{"compound": "hexagonal La2O3", "space_group": "P-3m1", "system": "Zr on La's site next to interstitial H, charge +2, C1 symmetry, atom: the defect's H, with 1 O, 1 Zr and 2 La as neighbours", "method": "r2SCAN", "remark": "the structure may be metastable in r2SCAN; further local modes may be missing", "distance H···O (to the nearest acceptor that the O-H faces) [Å]": 1.68, "distance O···O (to the nearest acceptor that the O-H faces) [Å]": 2.65, "angle O-H···O (to the nearest acceptor that the O-H faces) [degrees]": 167}